clean (001)-oriented monoclinic HfO2 surface, surface Hf atom (bonded to 6 O, and to Cl of the adsorbate; 1.1 Å below the adsorbate-free surface's top heavy atom) beside reacted TiCl4 (split into Cl3Ti (on Hf and O) and Cl (on Hf)), adsorbed at an areal density of 0.95/nm² / r2SCAN ΔSCF on r2SCAN+rVV10 geometries (remark: its lab check passed, but had no case like this; the surface is metastable, as it has a lower form; other products may be lower; less sure for a transition metal in a compound) / binding energy offset of the hafnium 4f7/2 photoemission peak from the substrate's own peak: -0.14 eV / Hf 4f7/2 initial-state shift vs. the substrate line: -0.22 eV / Hf 4f7/2 XPS shift due to final-state effects, measured from the substrate's own peak: 0.08 eV
non-crystalline SiO2 carrying 4.1 fluorine atoms per nm² of surface, Hf atom (in C4H12HfO4; bonded to 4 O, and to O of the surface) of reacted Hf(OMe)4 (split into C3H9HfO3 (on O) and CH3O (on Si)), adsorbed at an areal density of 0.69/nm² / PBEsol ΔSCF on r2SCAN+rVV10 geometries (remark: not checked against measurements; one small patch, and a learned potential made the glass; the surface is metastable, as it has a lower form; other products may be lower; less sure for a transition metal in a compound) / core-level Hf 4f7/2 binding-energy shift (relative to Hf bonded to 4 O in gaseous Hf(OMe)4): 0.44 eV